PBEsol run on (11-20) rhombohedral AuInSe2 surface (R3m), 4.3 Å film finished: electron affinity = 3.84 eV
PBEsol run on trigonal C2GeSi6Sn3 (P3) (remark: doubtful) finished: static dielectric constant = 18.1